{"compound": "Ba2LaRuO6", "space_group": "R-3", "system": "Ta substituting for Ba, 1 in 6", "method": "vdW-DF2", "remark": "doubtful: it includes the strain energy of another functional's geometry", "ΔE_sub [eV]": 0.60}
{"compound": "La5As4Bi (11-20)", "space_group": "R-3m", "system": "6.5 Å thin film", "method": "PET-OMat-S (machine-learned potential)", "surface formation energy [J/m2]": 1.02}
{"compound": "ordered Sn0.125Ge0.25Si0.625", "space_group": "I-42m", "method": "hybrid DFT (HSE06)", "50th-percentile optical transition energy [eV]": 4.398}
{"compound": "HfTe (11-20)", "space_group": "P-6m2", "system": "5.5 Å thin film", "method": "HSEsol", "calculated band gap [eV]": 0.00}